First-principles data

the transition state of the gas-phase ligand exchange Pt(MeCp)(CH3)3 + AlH3 → PtH(CH3)3 + AlH2(MeCp), singlet path, step 1 of 2 / ωB97X-D3(BJ) / Al–C distance (bond formed in the reaction): 2.28 Å / Al-C Mayer bond order (bond formed by the reaction): 0.39
an intermediate of the gas-phase ligand exchange Ni(CH2CHCH2)Cp + Al(CH3)3 → Ni(CH3)Cp + Al(CH2CHCH2)(CH3)2, singlet, with both the old and the new bonds / ωB97X-D3(BJ) / Al–C distance (bond formed in the reaction): 2.01 Å / Al-C Mayer bond order (bond formed by the reaction): 0.88